DFT results

Calculations on Al3CoIr2 (P4/mmm) with r²SCAN yield a calculated band gap E_g of 0.00 eV.
With GGA-PBEsol, we obtain for PbZnCuAgSe4 (I-4) a ΔH_f of -0.26 eV/atom.
Calculations on LaZnPN (R3m) with r²SCAN yield a basal-plane ρλ of 13.95 10⁻¹⁶ Ω m² and a ρ_0λ along c of 14.35 10⁻¹⁶ Ω m².
With HSE, we obtain for MgPbC4N4S4 (I-4) a calculated band gap E_g of 2.98 eV.
Calculations on NaICl2 (C2/c) (+2% biaxial strain in the (001) plane) with MACE-MPA-0 (machine-learned potential) yield an E_strain of 1.224 meV per atom and a direction-averaged in-plane stress σ_ip (positive for tension) of 0.296 GPa.
Calculations on Ga7P3Bi3Sb (R3m) with SevenNet-l3i5 (machine-learned potential) yield a V/N of 26.6 A^3/atom.
With AM05, we obtain for InSn2N (R3m) a calculated band gap E_g of 0.00 eV.
Calculations on Fe4VMg (F-43m) with GGA-PBEsol (remark: doubtful) yield a V/N of 12.1 A^3/atom.